Calculated properties

Cd3Zn3S4Te2 (space group No. 8), neutral missing Cd atom (v_Cd) (site 3 of 3), cell size N_atoms = 36 by r²SCAN -> average nearest-neighbor outward relaxation at the defect site -0.070 Å, max. displacement of host atoms 0.144 Å
BiSb2GaTe6 (space group Cm), sheet, 1 layer by r2SCAN+D3(BJ) -> formation energy from the elements -0.12 eV per atom
Nb4GaC3 (space group No. 194), P-for-C substitution (P_C) (site 1 of 2), with 16.7% phosphorus by LDA+SOC -> DOS within ~0.4 eV of EF 0.399 states/eV per atom
BaMgH4 (space group No. 63), Ga-for-Mg substitution (Ga_Mg), 1 in every 8 substituted by GGA-PBEsol -> calculated highest occupied to lowest unoccupied eigenvalue gap 0.000 eV
YSc2InN4 (space group No. 65), neutral In-on-Sc antisite defect (In_Sc), 32-atom supercell, elemental reference states by HSE06 (remark: doubtful: it includes the strain energy of another functional's geometry) -> formation enthalpy 4.50 eV
YCu4P2 (space group P42/mnm), (001) surface, 9.4 Å film by optB86b-vdW -> work function Φ 4.18 eV
HfSnO4 (space group Cmmm) by vdW-DF2 -> B0 174 GPa
FePt4Pd (space group P4/mmm), (110) surface, 5.8 Å film by HSE06 -> calculated E_gap 0.00 eV
SrAg2GeS3Se (space group No. 1), As-for-S substitution (As_S) (site 3 of 3), 1 in every 12 substituted by r²SCAN -> unit cell dimension a 6.198 Å, cell parameter along the b axis 6.255 Å, lattice parameter c 6.291 Å, mean dopant–neighbour distance over the 3 closest atoms 2.481 Å, volume change per atom 0.046 %
BaGeP2 (space group I-42d), (110) surface, 15.2 Å film by GGA-PBEsol -> E_surf 0.54 J/m^2
Ni3Au5 (space group No. 65) by r²SCAN -> unit cell dimension a 7.385 Å, cell parameter along the b axis 8.154 Å, lattice parameter c 3.984 Å
LaScC (space group No. 59), (010) slab, 9.2-Å-thick slab by r²SCAN -> DOS within ~0.2 eV of EF 0.808 states/eV per atom